According to r2SCAN, TaAg3S2Te2 [No. 5] (using the Ag3BiS2Te2 cell parameters) has a calculated E_gap of 0.84 eV.
According to B3PW91, BiIn2LaTe3S [No. 6] has a calculated E_gap of 1.11 eV.